DFT results

Crystal	Symmetry	Case	Method	Remark	Result
ordered Mg₀.₂₅Cd₀.₂₅Zn₀.₅	I4/mmm	-	WC	doubtful	⟨vF⟩ 11.60 10⁵ m/s
Sc₂PtAg	P4/mmm	-	HSE	-	⟨vF⟩ 7.164 10⁵ m/s
ScZrInGa	P4mm	-	GGA-PBEsol	doubtful	⟨vF⟩ 2.535 10⁵ m/s
InAl2	I4/mmm	-	HSEsol	doubtful	⟨vF⟩ 12.53 10⁵ m/s
Ba₂IrCu	R3m	-	optB88-vdW	doubtful	⟨vF⟩ 2.653 10⁵ m/s
AuPd₂In	I4/mmm	-	r2SCAN+D3(BJ)-ATM	doubtful	⟨vF⟩ 10.35 10⁵ m/s
LaIrZn	P6̄m2	-	DFT-LDA	doubtful	⟨vF⟩ 3.751 10⁵ m/s
TiZn	P4/nmm	on the lattice of TiAg	WC	doubtful	⟨vF⟩ 2.712 10⁵ m/s
Mg₂ZnIn	Cmmm	-	r2SCAN+rVV10	-	⟨vF⟩ 11.19 10⁵ m/s
ZnCo₂Ga	Fm3̄m	-	AM05	-	⟨vF⟩ 3.505 10⁵ m/s
Ba2CoGa	R3m	-	r²SCAN	doubtful	⟨vF⟩ 1.936 10⁵ m/s
MoCu₂	P4/mmm	-	HSE	doubtful	⟨vF⟩ 6.551 10⁵ m/s
Ca₂AuIn	P4/mmm	-	DFT-LDA	doubtful	⟨vF⟩ 5.174 10⁵ m/s
IrCuAl2	P-6m2	on the lattice of NiCuAl2	r²SCAN	doubtful	⟨vF⟩ 5.636 10⁵ m/s
CrB-type ZrSi	-	-	r²SCAN	doubtful	⟨vF⟩ 4.995 10⁵ m/s
L10 AuCu	-	-2.4% uniaxial strain along [001]	N12	doubtful	⟨vF⟩ 9.963 10⁵ m/s
CdNbNi₂	P4/mmm	-	WC	doubtful	⟨vF⟩ 3.707 10⁵ m/s
GeCu	P6₃/mmc	-	optB88-vdW	doubtful	⟨vF⟩ 10.21 10⁵ m/s
ZrZnAl₂	P4/mmm	-	HSE	doubtful	⟨vF⟩ 10.02 10⁵ m/s
SrLa	P3̄m1	on the lattice of CaLa	GGA-PBEsol	doubtful	⟨vF⟩ 2.116 10⁵ m/s
Rh₂CuV	Fm3̄m	on the lattice of Rh2CuPb	r2SCAN-L	-	⟨vF⟩ 2.195 10⁵ m/s
hcp Ca	-	-	OFR2	-	⟨vF⟩ 3.776 10⁵ m/s; E − E_fcc 1.82 meV/atom
PdAg3	Pm-3m	-	PBEsol+SOC	-	⟨vF⟩ 8.732 10⁵ m/s
L12 Ni₃Ge	-	-1.5% biaxial strain in the (111) plane	HSE	-	⟨vF⟩ 1.911 10⁵ m/s; strain-induced change in total energy 6.557 meV/atom; direction-averaged in-plane stress σip (positive for tension) -6.572 GPa